Calculated properties

Sr2MgPt4Zn3 (P-4m2)
functional: r²SCAN
absorptive part of the interband relative permittivity at 3 eV: 9.5
absorptive part of the interband relative permittivity at 5 eV: 4.7

Mn2Na2O6Zn (C2/m, No. 12)
functional: r2SCAN+U
Zn NQCC (absolute value): 11.6 MHz
position of the highest-frequency peak in the zinc NQR spectrum: 3.26 MHz
manganese electric field gradient (Vzz): 1.20 ×10²¹ V/m²
electric field gradient asymmetry η at the manganese nucleus: 0.48
Mn NQCC (absolute value): 9.55 MHz
position of the highest-frequency peak in the manganese NQR spectrum: 2.75 MHz